{"compound": "Zr6Sn2O", "space_group": "P4/mnc", "method": "r²SCAN", "ρλ figure of merit along the worst transport axis [×10⁻¹⁶ Ω m²]": 28.8}